Calculated properties

Al<sub>7</sub>BN<sub>8</sub> in Cm, No. 8, beryllium substituting for aluminum, ordered-alloy cell, site 4b, N coordination number 4, mean interatomic distance to these N atoms 1.90 Å by DD-RSH-CAM => distance from the Be atom to its nearest neighbour, N (charge +3) 1.56 Å, displacement of the Be atom from the lattice site (charge +3) 0.46 Å, distance from the Be atom to its nearest neighbour, N (charge +2) 1.63 Å, displacement of the Be atom from the lattice site (charge +2) 0.23 Å, distance from the Be atom to its nearest neighbour, N (charge +1) 1.68 Å, displacement of the Be atom from the lattice site (charge +1) 0.11 Å